Within HSE06 (partly with r²SCAN force constants) + T-matrix, Be on C's site in 4H-SiC in P63mc (4H polytype, quasi-cubic (k) C site, charge +4, Be relaxed off the site, like an interstitial beside a vacancy) (remark: not checked against measurements; the defect's scattering is probably a little low; a charged defect's resonance can depend on the cell's size; from a small supercell, whose images affect the defect strongly) is found to have a first (lowest) phonon-scattering resonance frequency, from phase shifts, whether sharp or broad of 4.4 THz.